{"compound": "missing O atom with H added, near the boundary of amorphous Al2O3 on amorphous InGaZnO4", "system": "depth in a-Al2O3 = 0.4 Å, relative to interface 2", "method": "DFT-r2SCAN", "remark": "one site in one model; the defect moves or rebonds away from this site; an unsure charge correction; a lower structure may be missing; the passivant doesn't stay bonded at the defect; its depth differs with its charge; not checked against measurements", "binding energy (positive if bound) relative to interstitial H 5.2 Å into the amorphous Al2O3 (Fermi level at the VBM of amorphous InGaZnO4) [eV]": 0.18, "binding energy (positive if bound) relative to interstitial H 5.2 Å into the amorphous Al2O3 (Fermi level at mid-gap of amorphous InGaZnO4) [eV]": 0.18, "binding energy (positive if bound) relative to interstitial H 5.2 Å into the amorphous Al2O3 (Fermi level at the CBM of amorphous InGaZnO4) [eV]": 0.18}